Simulation summary

## gaseous MoFCl5⁻, doublet, anion of: pentachlorofluoromolybdenum
ωB97X-D3(BJ) results
Mo–F interatomic distance: 1.835 Å
shortest central atom–ligand distance d(Mo–Cl): 2.291 Å
max. central atom-ligand distance d(Mo-Cl): 2.331 Å
minimum bond angle θ(Cl–Mo–Cl): 90 °
widest angle at molybdenum between two Mo–Cl bonds: 179 °
smallest chlorine–molybdenum–fluorine angle: 89 °

## the gas-phase reaction MoCpEt(CO)3 + SiH4 → MoCpH(CO)3 + SiH3Et
transition-state theory on ωB97M-V//PBE0-D3(BJ) results
remark: not checked against measurements; oxidative addition wasn't searched
log10 of the rate per molecule in s⁻¹ at a co-reactant partial pressure of 100 Pa and 200 °C: -28.3
log10 of the rate per molecule in s⁻¹ at a co-reactant partial pressure of 100 Pa and 300 °C: -22.9
log10 of the rate per molecule in s⁻¹ at a co-reactant partial pressure of 100 Pa and 400 °C: -19.0

## isolated neutral Be–Sn diatomic system, energies in the center-of-mass system, collision at zero impact parameter, lowest state found
scalar-relativistic r²SCAN results
remark: not checked against measurements
minimum interatomic separation R_min in a collision at 1000 eV: 0.3686 Å
minimum interatomic separation R_min in a collision at 3000 eV: 0.2299 Å

## diamond cubic Si, Ga-vacancy complex (Ga(Si)–Va(Si)), charge -1, spin 1, about C3v symmetry, nucleus: Si with 4 Si at 2.36 to 2.37 Å, 3.97 Å from the atom with the most spin, mean of 6 alike
HSE06 hybrid DFT results
remark: the isotropic part lacks core polarization
isotropic part of the ²⁹Si hyperfine tensor: -11.9 MHz
anisotropic HF interaction constant b for ²⁹Si (defined by A∥ = a + 2b): -2.03 MHz

## dissociative electron ionisation of an isolated CF₄ molecule giving neutral CF₃, F⁺ and 2 outgoing electrons
ωB97M-V//ωB97X-D3(BJ) results
reaction threshold energy from thermochemistry at 0 K: 23.03 eV

## gaseous Rh(MeCp), name: (methylcyclopentadienyl)rhodium
ωB97M-V without VV10//ωB97X-D3(BJ) results
remark: not checked against measurements
static electronic polarizability (αxx + αyy + αzz)/3: 14.7 Å³

## B-Nb₂O₅ in C2/c, no. 15, Ca substitutional on Nb (Ca(Nb)), μi = μi(pure element) for every species
r²SCAN with HSE06 band edges results
remark: not checked against measurements
formation energy for EF in the middle of the band gap: 4.35 eV
q minimizing the formation energy E_f(q) at EF = Eg/2 above the VBM: -3 e

## germanium-doped Hf₀.₅Zr₀.₅O₂ in the polar Pca2_1 phase, Ge on 6.25% of cation sites, zero external stress, single Hf₁₅Zr₁₅Ge₂O₆₄ SQS cell, lowest-lying free (unconstrained) switching path found, 32-f.u. cell
r²SCAN+rVV10 results
remark: the saddle is unconfirmed
average volume per cation in the transition-state structure: 33.48 Å³
computed E_gap (at the transition state): 4.6 eV